First-principles data

We ran PBEsol on Bi7Br3 (C2/m, no. 12) and found that its smallest first-neighbour distance of bromine is 2.864 Å and its first-shell Br bond distance (max.) is 3.307 Å.